Q: What does PET-MAD-S 1.6 (machine-learned potential) give for Nb2TaSiGe (No. 65) (2 + 2 superlattice)?
A: The elastic-constant Debye temperature TD is 415.4 K.